Calculated properties

B3LYP-D4/C-PCM run on first intermediate in the aqueous cleavage of the Ge-N bond of GeF3-NHGe(OH)3 (a cluster model of the oxidised surface of a nitride of Ge) by HF, 3 further explicit waters, etchant at 1 mol/L, associative path; at this point: adduct finished: Ge-N distance (bond to the leaving group) = 1.815 Å, Ge-O distance (new bond) = 1.968 Å, angle between the new bond and the bond to the leaving group = 96 degrees